We ran PET-OMAD-S (machine-learned potential) on GaTi₂Ge₃ (space group Amm2) and found that its frequency of the lowest Γ-point optical mode (negative values denote imaginary frequencies) is 98.46 cm^-1.

We ran vdW-DF-cx on SnCdCa (space group P6₃mc) and found that its near-Fermi-level density of states (DOS, window half-width ≈ 0.2 eV) is 0.125 states/eV per atom.

We ran rVV10 on ZrAuCl6 (space group P-1) and found that its E_form is -1.35 eV atom⁻¹.

We ran r²SCAN-L on ZnSi (space group P2₁/m) (remark: doubtful) and found that its avg. Fermi velocity v_F is 7.390 10⁵ m/s.

We ran rVV10 on ScV3O4Br4 (space group Fmm2) and found that its E_form is -2.13 eV atom⁻¹.

When ordered In₀.₂₅Al₀.₇₅N (space group R3m) is calculated with r²SCAN (remark: without LO-TO splitting), the highest Γ-point phonon frequency is 845 cm^-1.

We ran SevenNet-l3i5+D3(BJ) (machine-learned potential) on RbKNaTiOF5 (space group Imm2) and found that its volume per atom is 15.1 Å³/atom.

When ordered Mg₀.₂₅Zn₀.₇₅Se₀.₂₅Te₀.₅S₀.₂₅ (space group Pm) is calculated with r²SCAN+rVV10, the harmonic average of the effective mass of holes over crystal directions is 0.310 m_e.

When AgBiS (space group Pnma) is calculated with optB88-vdW (remark: doubtful: it includes the strain energy of another functional's geometry), the E_form is -0.12 eV atom⁻¹.

We ran r²SCAN on CuRhScSi₂ (space group F222) and found that its volume per atom is 14.9 Å³/atom.

When Al₂GaAs₂Sb (space group I4̄m2) is calculated with PET-OMat-S (machine-learned potential), the E_form is -0.29 eV atom⁻¹.

We ran SevenNet-l3i5 (machine-learned potential) on AuCs₅O₂Te (space group P4/mmm) and found that its E_form is -1.04 eV atom⁻¹.

We ran PET-OMAD-S (machine-learned potential) on HgNa₂Te₂ (space group I4/mmm) and found that its E_form is -0.53 eV atom⁻¹.

We ran GGA-PBEsol on SrCu2Si (space group P63/mmc) (on the lattice of CaCu2Si) and found that its basal-plane resistivity due to electron-phonon scattering at 300 K is 9.733 μΩ cm, its 300 K lattice-scattering resistivity along c is 31.79 μΩ cm, its electron-phonon interaction constant lambda is 0.280 and its electron mean free path at 300 K is 12.43 nm.

When Cu₂RuNb (space group P4/mmm) is calculated with GGA-PBEsol, the ⟨ρλ⟩ (orientational average) is 9.225 10⁻¹⁶ Ω m², the ρλ figure of merit for basal-plane transport is 7.702 10⁻¹⁶ Ω m², the ρ_0λ along c is 15.26 10⁻¹⁶ Ω m², the Poisson's ratio (Voigt–Reuss–Hill average) is 0.366, the longitudinal sound speed in the polycrystalline material is 5.475 km s⁻¹ and the aggregate shear-wave velocity V_S is 2.516 km s⁻¹.

When HgRuZr₂ (space group P4/mmm) is calculated with optB86b-vdW (remark: without LO-TO splitting), the highest Γ-point phonon frequency is 218 cm^-1.

We ran GGA-PBEsol on Cu₂BaP₄ (space group Fddd) and found that its volume per atom is 19.6 Å³/atom.

We ran M11-L on Zr2Al (space group I4/mcm) (+1.5% uniaxial strain along [100]) and found that its near-Fermi-level density of states (DOS, window half-width ≈ 0.2 eV) is 1.054 states/eV per atom.

We ran r²SCAN+rVV10 on Cu₃RuY₄ (space group P4/mmm) and found that its volume per atom is 20.2 Å³/atom.

We ran r²SCAN on AuV (space group P4/nmm) (at 8 GPa) and found that its net spin moment is 0.43 μ_B/atom.

We ran r²SCAN+SOC on Pb₃Zn₂S₃Se₂ (space group R3̄m) and found that its E_form is -0.53 eV atom⁻¹.

We ran DFT-LDA on Sn₃Ti₂S₇Se₃ (space group P3m1) (-1.5% uniaxial strain along [11-20]) (remark: doubtful: the gap is so narrow that the bands may be crossed or inverted) and found that its calculated VBM–CBM gap is 0.03 eV.

We ran r²SCAN on ordered Mg₀.₂₅Cd₀.₇₅S (space group C2/m) and found that its E_form is -0.97 eV atom⁻¹.

We ran HISS on Fe₂LaSiP (space group I4mm) and found that its calculated VBM–CBM gap is 0.00 eV.

We ran r²SCAN on RhSrCl₆ (space group R3̄m) (remark: doubtful: it relaxed to a cell whose proportions differ from the given one's by over 8%) and found that its near-Fermi-level density of states (DOS, window half-width ≈ 0.2 eV) is 0.509 states/eV per atom, its electron spin polarization in an energy window around E_F is -96.02 %, its elastic modulus C11 is 13.07 GPa, its elastic modulus C12 is 14.45 GPa, its elastic modulus C13 is 30.09 GPa and its elastic modulus C33 is 82.06 GPa.

We ran WC on HgTe (space group F-43m) (+1.2% biaxial strain in the (001) plane) and found that its E_strained − E_unstrained is 1.110 meV/atom and its avg. in-plane stress (+ = tension) is 0.460 GPa.

We ran WC on rutile-type IrO₂ (+2% uniaxial strain along [100]) and found that its near-Fermi-level density of states (DOS, window half-width ≈ 0.2 eV) is 0.488 states/eV per atom.

When NiCoLiGe (space group F4̄3m) is calculated with HSE, the volume per atom is 10.7 Å³/atom.

When PtSnZrS₆ (space group P3m1) is calculated with GLLB-SC, the calculated min. direct gap is 2.047 eV.

We ran r²SCAN on NiGe (space group Pmmn) and found that its frequency of the lowest Γ-point optical mode (negative values denote imaginary frequencies) is 122.9 cm^-1.

We ran DFT-LDA on AgZn2AlSe4 (space group I-42m) and found that its calculated min. direct gap is 1.064 eV.

When SbSeCl (space group Cmc2₁) is calculated with r²SCAN+D3(BJ), the volume per atom is 28.1 Å³/atom.